Crystal	System	Method	Remark	¹⁷O QCC (C_Q) [MHz]	EFG asymmetry parameter η
amorphous form of InGaZnO₄	O atom (bonded to 1 In, 1 Ga and 2 Zn; 3.33 Å from the defect) at interstitial H (charge -1; as H on metal; nearest metals Zn at 1.7 Å, Zn at 1.7 Å, In at 2.6 Å, Ga at 3.3 Å and Zn at 3.3 Å)	r²SCAN	such values missed their lab check; a learned potential made the glass; usually not the lowest form at this charge	2.05	0.42